First-principles data

According to PBEsol on HSE06 geometries, a Mo(i) center in sapphire (aluminium oxide) (defect charge +1, electron spin 1/2, point symmetry close to Ci) has a sum of Al atomic spin populations of 0.04 electrons, a sum of Mo atomic spin populations of 0.72 electrons and a sum of O atomic spin populations of 0.23 electrons.